1. CrMn2Zn (space group Fm-3m): r2SCAN N_3d(EF) of Cr in states/(eV·Cr atom) 0.47, N_3d(EF) of Mn in states/(eV·Mn atom) 0.32, N_3d(EF) of Zn in states/(eV·Zn atom) 0.012
2. Sc4Ru3Rh (space group I4/mmm): r2SCAN N_3d(EF) of Sc in states/(eV·Sc atom) 0.41, N_4d(EF) of Ru in states/(eV·Ru atom) 0.44, N_4d(EF) of Rh in states/(eV·Rh atom) 0.20
3. Pd4AuSn (space group C2/m): r2SCAN N_4d(EF) of Pd in states/(eV·Pd atom) 0.32, N_5d(EF) of Au in states/(eV·Au atom) 0.11, N_5s(EF) of Sn in states/(eV·Sn atom) 0.13, N_5p(EF) of Sn in states/(eV·Sn atom) 0.30
4. Mg15Fe (space group P-6m2): r2SCAN N_3d(EF) of Fe in states/(eV·Fe atom) 1.71
5. VMo11 (space group Immm): r2SCAN N_3d(EF) of V in states/(eV·V atom) 0.56, N_4d(EF) of Mo in states/(eV·Mo atom) 0.43
6. RhPt2Zn (space group Cmmm): r2SCAN N_4d(EF) of Rh in states/(eV·Rh atom) 1.25, N_5d(EF) of Pt in states/(eV·Pt atom) 0.61, N_3d(EF) of Zn in states/(eV·Zn atom) 0.011
7. Hf3ZrN (space group Pm-3m): r2SCAN N_5d(EF) of Hf in states/(eV·Hf atom) 0.61, N_4d(EF) of Zr in states/(eV·Zr atom) 1.44, N_2p(EF) of N in states/(eV·N atom) 0.030
8. ordered Rh2As0.5P0.5 (space group P4/mmm): r2SCAN N_4d(EF) of Rh in states/(eV·Rh atom) 0.36, N_4s(EF) of As in states/(eV·As atom) 0.035, N_4p(EF) of As in states/(eV·As atom) 0.13, N_3p(EF) of P in states/(eV·P atom) 0.13
9. Ca4Pd5P5 (space group Cmcm): r2SCAN N_3d(EF) of Ca in states/(eV·Ca atom) 0.20, N_4d(EF) of Pd in states/(eV·Pd atom) 0.29, N_3p(EF) of P in states/(eV·P atom) 0.42
10. V3FeGa2 (space group Cmmm): r2SCAN N_3d(EF) of V in states/(eV·V atom) 0.47, N_3d(EF) of Fe in states/(eV·Fe atom) 0.79, N_4s(EF) of Ga in states/(eV·Ga atom) 0.009, N_4p(EF) of Ga in states/(eV·Ga atom) 0.089
11. Sr2IrPt3Ge4 (space group P-4m2): r2SCAN N_4d(EF) of Sr in states/(eV·Sr atom) 0.33, N_5d(EF) of Ir in states/(eV·Ir atom) 0.60, N_5d(EF) of Pt in states/(eV·Pt atom) 0.28, N_4s(EF) of Ge in states/(eV·Ge atom) 0.040, N_4p(EF) of Ge in states/(eV·Ge atom) 0.33
12. La2InF2 (space group I4/mmm): r2SCAN N_5d(EF) of La in states/(eV·La atom) 0.68, N_4f(EF) of La in states/(eV·La atom) 0.11, N_5s(EF) of In in states/(eV·In atom) 0.012, N_5p(EF) of In in states/(eV·In atom) 0.28, N_2p(EF) of F in states/(eV·F atom) 0.019